Computed values

* interstitial H in non-crystalline InGaZnO₄, q = -1, H–Ga = 1.57 Å, H–In = 2.06 Å, nearest O at 2.49 Å from H: DFT (r2SCAN) (remark: a learned potential made the glass; this method's wavenumbers just missed their lab check) highest H vibrational frequency in the harmonic approximation 1936 cm⁻¹, Bader atomic charge of H -0.45 e